DFT results

compound & space group & theory & result \\
\hline
PtGeSe & Pca21, #29 & r2SCAN+rVV10 & total magnetic moment per atom 0.00 μ_B/atom \\
TiFeSi & Pnma, #62 & DFT-r2SCAN & formation energy -0.65 eV/atom \\
CaBiO2I & I4mm & r2SCAN, static, by perturbation theory & powder d_eff in the static limit 10.72 pm/V; largest static nonlinear optical coefficient d for parallel polarisations 12.71 pm/V \\
BaBe2P2 & P-3m1, #164 & DFT-r2SCAN & formation energy -0.72 eV/atom \\
BaMgHgAs2 & Pnma & r2SCAN+rVV10 & mass per unit volume 6.44 g cm⁻³; energy above the convex hull of competing phases 50 meV/atom; cohesive energy per atom 3.01 eV/atom \\
K2BeICl3 & P21, #4 & DD-r2SCANH with spin-orbit coupling & theoretical band gap 7.36 eV \\
CuFeSe2 & P-42m & DFT-r2SCAN & maximum on-site magnetic moment 3.29 μB; magnetization 0.00 T; energy change from FM to the most stable non-FM ordering -374 meV per magnetic atom \\
AlPO4·6H2O & P63mc, #186 & r2SCAN+rVV10 & mass per unit volume 1.70 g cm⁻³; energy above the convex hull of competing phases 27 meV/atom; cohesive energy per atom 4.17 eV/atom \\
Eu2(BO3)Cl & P-3m1, #164 & DFT-PBE & total magnetic moment per atom 2.00 μ_B/atom \\
Cs4AgBiSe & R3m, #160 & DFT-r2SCAN & formation energy -0.72 eV/atom \\
CsCu3TiS4 & P2, #3 & r2SCAN+rVV10 & atomic volume 24.1 Å³/atom \\
BaCoIO6 & C2/m & r2SCAN+U & formation energy -1.24 eV/atom \\
half-Heusler TiRhSb & F-43m & DFT-HSE06 & theoretical band gap 1.48 eV \\
LiCuNbO4 & C2/c & r2SCAN+D4 & total magnetic moment per atom 0.00 μ_B/atom \\
Li2Fe2MoO5 & C2/m, #12 & r2SCAN+U & total magnetic moment per atom 0.90 μ_B/atom \\
KSrMo2O6 & I-4m2 & r2SCAN+U & theoretical band gap 0.53 eV \\